{"formula": "the gas-phase dissociation C2H3Cl⁺ → CHCl⁺ + CH2", "case": "parent molecule: chloroethylene", "xc": "ωB97M-V//ωB97X-D3(BJ)", "remark": "not checked against measurements", "dissociation energy D_0 [eV]": 6.42}